compound; space group; case; theory; calculated widest gap near the Fermi level [eV]; calculated gap between filled and empty levels [eV]
orthorhombic CsCuZnSe2; Cmme; neutral vacant Zn site (Va_Zn), 30-atom cell; DFT (r2SCAN); 2.175; 0.000
orthorhombic GaAl3AsSb3; Amm2; neutral vacant Ga site (Va_Ga), 32-atom cell; DFT (r2SCAN); 0.601; 0.000
α-sodium thioantimonate; -; neutral vacant Sb site (Va_Sb), 32-atom cell; DFT (PBEsol); 0.515; 0.515
Pb4Cd2Se3Te3; Cm; neutral Te vacancy (site 3 of 3), 36-atom cell; hybrid DFT (HSE06); 0.498; 0.498